Within MACE-MPA-0 (machine-learned potential), Ga4P3N (Pm-3m, No. 221) (remark: doubtful: the cell and its end members may not have kept one structure) is found to have an excess enthalpy over a mechanical mixture of Fm-3m GaN and Fm-3m GaP of 202.8 meV atom⁻¹.

Within MACE-MPA-0 (machine-learned potential), Yb2ScInO (P4/mmm, No. 123) (remark: without LO-TO splitting) is found to have an ω_max(Γ) of 267 1/cm.

Hg3Zn3S2Te4 (P3m1, No. 156) was studied in MACE-MPA-0 (machine-learned potential), where its second-order elastic constant C44 equals 14.12 GPa, its Hill-averaged Poisson ratio equals 0.344, its isotropic aggregate VP equals 3.106 km/s, its transverse wave speed cT in a polycrystalline solid equals 1.514 km/s and its ΘD (elastic) equals 162.8 K.

Within optB88-vdW, NaMgTlF4 (I4mm) is found to have an electron effective mass m* of 0.58 m0.